Q: What does DFT (r2SCAN) give for nickel incorporated on the carbon sublattice (Ni_C) in 4H-SiC (4H, C(k) site, neutral charge state)?
A: The on-site force constant of Ni along the softest direction is 14.1 eV/Å², the intermediate principal on-site spring constant k_mid of nickel is 19.3 eV/Å² and the on-site IFC of Ni (stiffest axis) is 33.5 eV/Å².